DFT results

PBEsol on HSE06 geometries gives Ca substituting for Al in AlN (charge +1, spin 1, about Cs symmetry, nucleus: Al with 4 N at 1.87 to 1.90 Å, 4.54 Å from the atom with the most spin, mean of 2 alike) a quadrupole coupling eQVzz/h of ²⁷Al of -2.21 MHz and a net spin on the atom (in its Voronoi cell) of 0.005 electrons.